First-principles data

IrAs0.75Sb2.25 (Im-3), random alloy / HSE / computed energy gap 0.5 eV